| formula | space group | system | theory | remark | result |
|---|---|---|---|---|---|
| LiSbF6 | R-3 | S on F's site | r²SCAN with HSE06 band edges | further charges may be stable | N_unpaired (q = +3) 0.00; N_unpaired (q = +2) 1; N_unpaired (q = +1) 0.00; N_unpaired (q = 0) 1; N_unpaired (q = -1) 0.00 |
| ZrMo2O8 | C2/m | Mo on Zr's site | r²SCAN+rVV10 with HSE06 band edges | - | N_unpaired (q = +2) 0.00; N_unpaired (q = +1) 1; N_unpaired (q = 0) 2; N_unpaired (q = -1) 3 |
| monoclinic Zn₄Cu₂Sr₉O₁₄ | C2/m, No. 12 | vacancy on the Cu sublattice | r²SCAN with HSE06 band edges | - | N_unpaired (q = +1) 0.00; N_unpaired (q = 0) 1; N_unpaired (q = -1) 0.00 |
| Sc₂ZnO₄ spinel | - | Li atom occupying a Zn lattice site | r²SCAN with HSE06 band edges | - | N_unpaired (q = +1) 0.00; N_unpaired (q = 0) 1; N_unpaired (q = -1) 0.00 |